First-principles data

Formula & Symmetry & Theory & Remark & Result \\
\hline
orthorhombic palladium diselenide (001)/trigonal tellurium(10$\bar{1}$0) & - & r2SCAN+rVV10 & - & work of separation 0.377 J/m²; d$_{min}$ (film–substrate) 3.32 Å; interface dipole 0.0479 eV \\
Ca3Al2As4 & C2/c & r2SCAN+rVV10 & - & shear modulus 35 GPa; Young's modulus of elasticity 88 GPa \\
tetragonal copper dialuminide (101)/orthorhombic nickel monosilicide (111) & - & r2SCAN+rVV10 & - & work of separation 3.11 J/m²; d$_{min}$ (film–substrate) 2.27 Å; contact potential 0.222 eV \\
cubic TaIr$_{3}$(110)/cubic ruthenium monosilicide (110) & - & r2SCAN+rVV10 & - & d$_{min}$ (film–substrate) 2.41 Å; interface dipole -0.582 eV \\
orthorhombic chrome carbide (001)/fcc gold(110) & - & r2SCAN+rVV10 & - & work of separation 3.28 J/m²; d$_{min}$ (film–substrate) 2.65 Å; contact potential -0.510 eV \\
monoclinic zirconium triselenide (001)/monoclinic bismuth vanadate (010) & - & r2SCAN+rVV10 & - & work of separation 0.343 J/m²; d$_{min}$ (film–substrate) 3.11 Å; interface dipole -0.459 eV \\
Ir$_{3}$Zr/a-SiO$_{2}$ interface & - & DFT (r2SCAN) & a learned potential made the glass & effective work function 4.33 eV; Φ$_{m}$,vac (separated metal slab) 3.85 eV; work of separation W$_{sep}$ without relaxation 1.40 J/m² \\
In$_{0.3125}$Al$_{0.5}$Ga$_{0.1875}$P/Al$_{0.875}$In$_{0.125}$As interface on In$_{0.375}$Ga$_{0.625}$P(001) & - & HSE06 with spin–orbit coupling & - & conduction-band edge of Al0.875In0.125As above that of In0.3125Al0.5Ga0.1875P 0.0147 eV; valence-band edge of In0.3125Al0.5Ga0.1875P above that of Al0.875In0.125As -0.377 eV; computed band gap E$_{g}$ of In$_{0.3125}$Al$_{0.5}$Ga$_{0.1875}$P 2.16 eV; computed band gap E$_{g}$ of Al0.875In0.125As 1.80 eV \\
IrTa/a-ZrO$_{2}$ interface & - & r2SCAN with HSE06 band edges & a learned potential made the glass; doubtful & Schottky barrier height for holes 3.80 eV \\
cubic yttrium dodecaboride (100) contact to orthorhombic La$_{2}$TiO$_{5}$(100), lattice match 3 & - & r2SCAN+rVV10 with HSE06 band edges & this method failed a lab check: a barrier's change between two metals on one substrate & Schottky barrier height for electrons 1.19 eV; Schottky barrier height for holes 3.90 eV \\
F-43m ZnSe(110) on Fm-3m CeO2(110) & - & r2SCAN+rVV10 & - & work of separation 1.11 J/m²; d$_{min}$ (film–substrate) 1.96 Å; interface dipole 2.37 eV \\
Fm-3m NdS(100) on R-3m RbLuSe2(10-11) & - & r2SCAN+rVV10 & this method failed a lab check: work of separation & work of separation 0.392 J/m² \\
α-W(100)/tetragonal TiAlN$_{2}$(001) [rock salt (100)] & - & r2SCAN+rVV10 & - & work of separation 3.89 J/m²; d$_{min}$ (film–substrate) 2.27 Å; contact potential 2.54 eV \\
R-3m RbLaSe2(0001) on P63/mmc MoSe2(0001) & - & r2SCAN+rVV10 with HSE06 band edges & - & valence-band edge of RbLaSe$_{2}$ above that of MoSe$_{2}$ 0.988 eV; conduction-band edge of RbLaSe$_{2}$ above that of MoSe$_{2}$ 2.46 eV \\
Ti$_{6}$Zn$_{5}$In & Immm, no. 71 & DFT (r2SCAN) & the magnetic order is undecided & maximum local magnetic moment 0.81 Bohr magnetons; net magnetization 0.36 T; modulus of the electron spin polarization P(E$_{F}$) 9 %; E(lowest non-FM order) − E(FM) 1 meV per magnetic atom \\
tetragonal BaCu$_{2}$O$_{2}$(112)/cubic calcium fluoride (111) interface & - & r2SCAN+rVV10 with HSE06 band edges & - & valence-band edge of BaCu$_{2}$O$_{2}$ above that of CaF$_{2}$ 4.95 eV; conduction-band edge of BaCu$_{2}$O$_{2}$ above that of CaF$_{2}$ -1.95 eV \\
orthorhombic thorium diselenide (001)/orthorhombic tetraindium tritelluride (100) & - & r2SCAN+rVV10 & - & work of separation 0.779 J/m²; d$_{min}$ (film–substrate) 2.64 Å; interface dipole 0.642 eV \\
tetragonal titanium aluminide (101)/orthorhombic magnesium orthosilicate (100) & - & r2SCAN+rVV10 & - & d$_{min}$ (film–substrate) 2.08 Å; interface dipole 1.92 eV \\
F-43m NbRuSb(110) on Pca21 ZrO2(110) & - & r2SCAN+rVV10 & - & work of separation 1.68 J/m²; d$_{min}$ (film–substrate) 1.94 Å; interface dipole 1.38 eV \\
cubic cesium hydride (100)/cubic lanthanum oxide (110) & - & r2SCAN+rVV10 & - & work of separation 0.595 J/m²; d$_{min}$ (film–substrate) 2.50 Å; interface dipole -0.586 eV \\
orthorhombic thorium diselenide (100)/cubic indium phosphide (110) interface & - & r2SCAN+rVV10 with HSE06 band edges & - & valence-band edge of ThSe$_{2}$ above that of InP -0.0826 eV; conduction-band edge of ThSe$_{2}$ above that of InP -0.414 eV \\
hexagonal boron nitride (0001)/rhombohedral calcium cyanamide (01$\bar{1}$2) & - & r2SCAN+rVV10 & - & work of separation 0.339 J/m²; d$_{min}$ (film–substrate) 2.97 Å; interface dipole -0.105 eV \\
hexagonal zirconium(0001)/rhombohedral antimony telluride (0001) & - & r2SCAN+rVV10 & - & d$_{min}$ (film–substrate) 2.83 Å; interface dipole 0.0738 eV \\
cubic scandium arsenide (100) contact to rhombohedral calcium carbonate (10$\bar{1}$4) & - & r2SCAN+rVV10 with HSE06 band edges & this method failed a lab check: a barrier's change between two metals on one substrate & Schottky barrier height for electrons 2.91 eV; Schottky barrier height for holes 4.22 eV \\